DFT results

Task: estimate the DFT (r2SCAN) result for Hf2Se3 in Cc.
Answer: percentage of the positive CTE contribution offset by negative-Grüneisen modes at 300 K (r2SCAN) 0.00 %, mean linear thermal expansion coefficient at 300 K within the full quasi-harmonic approximation (r2SCAN) 10.8 10⁻⁶/K and mean linear CTE mismatch with 21 × 10⁻⁶/K at 300 K (r2SCAN) 10.7 10⁻⁶/K

Q: What does DFT (r2SCAN) give for BaZnAsF in P4/nmm?
A: The max. principal κ$_L$ (300 K, BTE, r2SCAN) is 4.61 W/mK.

Q: What does r2SCAN+U give for orthorhombic Mo$_4$O$_{11}$ in Pmc2$_1$?
A: The unsigned degree of spin polarisation at E$_F$ is 5 %.

Q: What does isotropic Eliashberg theory in r2SCAN give for Sc6GeSe5 in C2/m?
A: The superconducting critical temperature T$_c$ from the isotropic Eliashberg equations is 0.2 K.